Computed values

fragmentation of an adsorbed star-shaped C4 cluster into adsorbed CCC and a carbon adatom on ruthenium (101̄5), star-C4: three bare carbon atoms around a fourth by rev-vdW-DF2 (remark: this method missed its lab check) → transition-state energy relative to the adsorbed reactant 0.38 eV
dissociation of adsorbed MoO₂Br₂ into adsorbed MoOBr₂ and O on Mo(111) by RPBE//rev-vdW-DF2 (remark: it probably has a faster way to split) → transition-state energy relative to the adsorbed reactant 0.58 eV, apparent activation barrier, referenced to the gas-phase reactant -3.94 eV